Computed values

Crystal & Space group & Theory & Calculated band gap E_g less the depth of the STH state [eV] \\
\hline
Cs1 F2 K2 Na1 O6 V2 & P-3m1, #164 & derived from HSE06, and from the study of self-trapping (r²SCAN, with the carrier's self-interaction removed) & 3.77 \\